Computed values

Calculations on Li interstitial near the amorphous SiO2/amorphous InGaZnO4 interface (0.7 Å into the amorphous SiO2 from interface 2, bonded to 3 O at charge +1) with TASK (remark: one site in one model; shallow levels aren't counted) yield a charge state stable throughout the band gap of amorphous InGaZnO4 of 1 e.

Calculations on an O vacancy with added H and F near the a-Al2O3/a-InGaZnO4 interface (5.1 angstroms inside the Al2O3 (amorphous) from interface 1) with r2SCAN (remark: one site in one model; shallow levels aren't counted) yield a charge state stable throughout the band gap of amorphous InGaZnO4 of 2 e.